Computed values

cyclopentadienyl dissociation to cyclo[CCHCHCHCH] + H on IrAl(110) (Al/Ir-terminated, all species adsorbed) | harmonic transition-state theory on r²SCAN+rVV10//rev-vdW-DF2 (remark: the same calculation in rev-vdW-DF2 missed its lab check on barriers) | log10 kf(200 °C) in s⁻¹: 4.8 | log10 kf(300 °C) in s⁻¹: 6.3 | log10 kf(400 °C) in s⁻¹: 7.4 | lg(k_rev/s⁻¹) at 300 °C, site-normalised, unit coverages: 7.9
Cu at the Al(111)/TiN(111) coincidence interface with Ti-terminated TiN, interfacial solute density of one atom per 0.90 nm², 13:12 surface cells in coincidence at 16.1°, TiN side strained by -1.7% and -1.7% | RPBE (remark: not checked against measurements; an idealized interface, with no sites tried inside the TiN) | lowest segregation energy, referenced to a substitutional site in bulk Al (negative values favour segregation): -0.13 eV
SiH2(NMe2)2 adsorbed on bare TiN(100), coverage 0.86 per nm², intact | vdW-DF2 (remark: the same calculation in r2SCAN+rVV10 missed its lab check) | adsorption energy E_ads (negative = exothermic): -1.46 eV
NiSi (Pnma), interstitial Cl, most stable site, Cl takes a site of Si and pushes that atom out, Cl next to 6 Ni and 3 Si, one Si atom moved from its own site to a site of Ni, host Ni displaced off the lattice sites, Cl taken from HCl with release of H2 | RPBE on rescaled r²SCAN geometries (remark: not checked against measurements; the small cell strains the interstitial, raising its energy) | heat of solution without zero-point correction: 5.50 eV | solution energy E_sol with r²SCAN ZPE: 5.48 eV
interstitial Co inside the layer in free-standing monolayer 1T-PtSe2 | dielectric-dependent range-separated hybrid r²SCAN (remark: such values missed their lab check) | transition level ε(−/0) measured from the VBM: 1.67 eV | transition level ε(−/0) measured down from the CBM: 0.81 eV | (0/-1) charge transition level relative to the vacuum level: -4.78 eV
TiSi2 (titanium disilicide) (Fddd), free-standing [100] nanowire (d = 1.21 nm), a shortest and c longest, Ti13Si26 per period, 39 atoms in total | r2SCAN meta-GGA (remark: not checked against measurements; partly reconstructed from the ideal cut) | E − E_bulk per atom at 0 K: 0.543 eV/atom | excess energy normalized by the nominal surface area at 0 K: 1.88 J/m2
the gas-phase reaction CH3CH(CH3)NCHCH3 → CH3CHNCHCH3 + CH3 | a collision-limit estimate on r²SCAN-D4//PBE0-D3(BJ) with Lindemann falloff (remark: not checked against measurements) | log10 of an upper bound on the rate constant in s⁻¹ at 300 °C, in 100 Pa of N2: -5.7
Nb (niobium metal) (Im-3m), free-standing [110] nanowire (d = 1.34 nm), 36 atoms per unit cell | r2SCAN meta-GGA (remark: not checked against measurements; magnetic here, unlike the bulk, perhaps spuriously) | E − E_bulk per atom at 0 K: 0.836 eV/atom | excess energy normalized by the nominal surface area at 0 K: 2.45 J/m2
wurtzite GaN with B on 8.33% of the cation sites, stress-free, one quasi-random Ga44B4N48 cell | r²SCAN+rVV10 | mean Ga charge state from Bader partitioning, positive for electron loss: 1.66 e | mean B charge state from Bader partitioning, positive for electron loss: 2.20 e | mean N charge state from Bader partitioning, positive for electron loss: -1.71 e
reactant complex of the gas-phase oxidative addition Ru(dmbd)(CO)2 + HI → RuH(dmbd)I(CO)2, singlet; dmbd: 2,3-dimethylbutadiene | ωB97X-D3(BJ) | entropy relative to the separated reactants at 298 K and 1 bar: -146.2 J/(mol K) | sum of Hirshfeld atomic charges Σq over the fragment from reactant 1: -0.18 e
Pb2ZrTiO6 (R3m), Hf on Ti's site, with the pure elements as reservoirs | rev-vdW-DF2 with HSE06 band edges (remark: not checked against measurements) | defect formation energy E^f for a mid-gap Fermi level: -1.04 eV | ground-state defect charge for EF − EV = Eg/2: 0.00 e
the aqueous reaction SiF3(CH2CH2SiH3) + H2O → SiH3(CH2CH3) + SiF3(OH), undissociated molecules at 1 mol/L in pure water, no explicit solvent | PBE0-D3(BJ)/SMD//B3LYP-D4 (remark: checked against only a few measurements) | free-energy change ΔG from reactants to products at 25 °C: -87.3 kJ mol⁻¹
ferroelectric LiNbO3 (R3c), C on O's site, in the growth that favours it most, with chemical potentials relative to the elements of 0 eV for C and -3.56 eV for O | r²SCAN with HSE06 band edges (remark: not checked against measurements) | defect formation energy at the valence band maximum (q = -2): 10.86 eV
reaction AlH2(dmap)* → AlH(dmap)* + H* on Al-terminated θ-CuAl2(001), dmap: 1-dimethylamino-2-propoxide | harmonic transition-state theory on rev-vdW-DF2 (remark: this method missed its lab check on barriers) | log10 kf(200 °C) in s⁻¹: 7.2 | log10 kf(300 °C) in s⁻¹: 8.4 | log10 kf(400 °C) in s⁻¹: 9.2 | lg(k_rev/s⁻¹) at 300 °C, site-normalised, unit coverages: 10.3 | log10 γ at 300 °C, γ = reaction probability per gas-surface collision: 0.0
defect-free freestanding 1H-WS2 monolayer with one Ar atom on it, TS geometry for crossing the membrane | r²SCAN+rVV10 | ω_max of the guest (harmonic, fixed sheet): 487 cm^-1 | frozen-sheet ν̃_harm of the 2nd highest guest mode: 486 cm^-1 | real wavenumber along the path with the sheet held still: 228 cm-1
NiAs-type platinum monobismuthide, (0001) single crystal, transport along [11-20], fully diffuse surface scattering (p = 0) | r²SCAN + a Boltzmann size-effect model (remark: not checked against measurements; its bulk resistivity comes from a calculation that missed its lab check) | resistivity of a 5 nm wide square wire at 295 K: 29.4 μΩ-cm | resistivity of a 10 nm wide square wire at 295 K: 19.5 μΩ-cm | resistivity of a 20 nm wide square wire at 295 K: 14.7 μΩ-cm
Cl-terminated α-cristobalite SiO2(101) (4.9 Cl nm⁻²), etch step (*O)3SiCl + HF(g) + H2O(g) → (*O)3SiF + HCl(g) + H2O(g) (HF replacing Cl, with H2O as the proton's relay), 1.63 nm² surface cell | r²SCAN+rVV10 (remark: this method missed its lab check on barriers; a higher saddle may lie on the way) | activation energy from the adsorbed state: 0.79 eV | transition-state energy relative to the separated reactants: -0.09 eV | transition-state energy relative to the adsorbed products: 1.13 eV
the aqueous cleavage of the Si-Si bond of Si(OH)3-SiH3 (a cluster model of silicon) by F⁻, 2 further explicit waters, etchant at 1 mol/L, associative path | PBE0-D3(BJ)/SMD//B3LYP-D4 (remark: this method missed its lab check) | G_rel of the product complex (25 °C, reference: infinitely separated reactants): -74.9 kJ mol⁻¹
SiH3 adsorbed on a bare RuAl(110) slab, coverage 1.00 per nm², reacted: split into SiH (on Ru) and 2 × H (on Ru), 2 Si-H bonds opened | r²SCAN+rVV10 (remark: this method missed its lab check; other products may be lower) | adsorption energy of the reacted state relative to the gas-phase molecule (negative if exothermic): -4.99 eV
MoSi2 (I4/mmm), C11b structure, under a constant hydrostatic pressure of 8 GPa, in tension along [100], other stresses relaxed, stress and strain counted from the hydrostatic state | r2SCAN meta-GGA (remark: past the first instability in r2SCAN) | lowest phonon frequency at 15% tensile strain (small-supercell wavevectors, translational modes excluded, negative if imaginary): -1.18 THz
vacancy-compensated La-doped Hf0.5Zr0.5O2 (monoclinic, P21/c) with 12.5% La on cation sites and 3.12% vacancies on O sites, 0 GPa, Hf14Zr14La4O62 quasirandom supercell, single configuration | HSE06 on r²SCAN+rVV10 geometries (remark: not checked against measurements) | calculated energy band gap (counting any defect levels): 5.2 eV
wurtzite AlN with Ca on 8.33% of the cation sites and Si on 8.33% of the cation sites, (0001) film at +1% biaxial strain, one quasi-random Al40Ca4Si4N48 cell, uniform polarization reversal through the layered hexagonal structure | HSE06 on r²SCAN+rVV10 geometries | calculated energy band gap (at the transition state): 4.2 eV
InGaZnO4 (P2/m), Hf on In's site next to a vacancy of In, Ga and Zn ordered in rows, charge -1, spin 1/2, on the In site with 6 O at a mean 2.19 Å and the In site with 6 O at a mean 2.19 Å, about C1 symmetry, nucleus: In with 6 O at 2.14 to 2.22 Å, 5.07 Å from the atom with the most spin | DD-PBE0 on HSE06 geometries (remark: the sign means little, as η is near 1) | indium-115 quadrupole coupling constant eQV_zz/h: 157 MHz
amorphous indium gallium oxide (3:1 In:Ga) with one O replaced by F, charge +1, as a fluoride ion, with F bonded to In at 2.13 Å, In at 2.14 Å, Ga at 2.18 Å, In at 2.50 Å | r2SCAN meta-GGA (remark: a learned potential made the glass) | highest harmonic wavenumber of the defect with the host atoms frozen: 420 cm^-1 | net atomic charge of that F from Bader analysis: -0.80 e
amorphous phase of In-Ga-Zn-O with 4:1:1 cation stoichiometry, O atom (bonded to 4 In; 3.05 Å from the defect) at an O vacancy (charge +2; the missing O was bonded to 3 In and 1 Ga; nearest metals In at 2.2 Å, Ga at 2.2 Å, In at 2.4 Å, In at 2.7 Å and Zn at 3.0 Å) | r2SCAN meta-GGA (remark: such values missed their lab check; a learned potential made the glass; includes a lasting rearrangement of the glass) | ¹⁷O C_Q: 3.61 MHz | η (EFG): 0.79
NiAl(110) (clean surface), C atom (bonded to 3 H and C) of intact adsorbed BuSH, at a coverage of 1.08/nm² | RPBE ΔSCF on r²SCAN+rVV10 geometries (remark: not checked against measurements; the hole is probably overscreened in this small cell) | core-level C 1s binding-energy shift (relative to C bonded to 3 H and C in gaseous BuSH, after adding the adsorbate-free surface's work function): -0.92 eV
clean Mo(110) surface, C atom (bonded to H and 2 C, and to 3 Mo of the surface) of intact adsorbed HfCp2Me2, at a coverage of 0.89/nm² | PBEsol ΔSCF on r²SCAN+rVV10 geometries (remark: not checked against measurements; partly dissociated, with a bond stretched by over 18%; at best metastable, as a reacted form is lower) | core-level C 1s binding-energy shift (relative to C bonded to H, 2 C and Hf in gaseous HfCp2Me2, after adding the adsorbate-free surface's work function): -0.40 eV
clean Rh(111) surface, Mo atom (bonded to 6 F, and to Rh of the surface) of intact adsorbed MoF6, at a coverage of 1.01/nm² | r²SCAN ΔSCF on r²SCAN+rVV10 geometries (remark: not checked against measurements; less sure for a transition metal in a compound) | Mo 3d5/2 binding energy shift relative to Mo bonded to 6 F in gas-phase MoF6, with the work function of the adsorbate-free surface added: -7.66 eV | molybdenum 3d5/2 chemical shift (initial-state part, relative to molybdenum bonded to 6 F in MoF6 vapour, after adding the work function of the surface without adsorbates): -3.26 eV | core-hole screening part of ΔEB(Mo 3d5/2) relative to Mo coordinated by 6 F in MoF6(g), with the adsorbate-free work function Φ added: -4.40 eV
amorphous Si40O70 (SiOₓ, x = 1.75), one H2O molecule | transition-state theory on PBE0-D3(BJ) on r²SCAN+rVV10 geometries (remark: not checked against measurements; the glass is a bond-switching model; uncertain by an order of magnitude or more; a real film may be far more permeable) | log10 permeability in mol/(m s Pa) at 200 °C (dilute-gas limit, median of 5 cells): -20.4 | log10 permeability in mol/(m s Pa) at 400 °C (dilute-gas limit, median of 5 cells): -18.8 | log10 permeability in mol/(m s Pa) at 900 °C (dilute-gas limit, median of 5 cells): -17.1
TaF5 adsorbed on single-layer MoS2 without a substrate, molecular adsorbate, areal density 0.72 nm⁻² | RPBE-D3//r²SCAN+rVV10 (remark: not checked against measurements; counts from the monomer, though the vapour can be largely dimers) | adsorption energy E_ads (negative = exothermic): -0.40 eV
the second intermediate in the aqueous cleavage of the Ge-O bond of GeH2(SiH3)-OH (a cluster model of SiGe) by F⁻, 3 further explicit waters, etchant at 1 mol/L, associative path; at this point: adduct | B3LYP-D4/C-PCM | germanium–oxygen separation along the bond to the leaving group: 2.314 angstrom | Ge–F distance to the incoming group: 1.902 angstrom | angle between the newly bound group and the leaving group at the reaction center: 176 deg
the gas-phase dissociative ionization e⁻ + AlBr3(PMe3) → AlBr2(PMe3) + Br⁺ + 2 e⁻ | ωB97M-V//ωB97X-D3(BJ) (remark: not checked against measurements) | thermochemical threshold at 0 K: 16.26 eV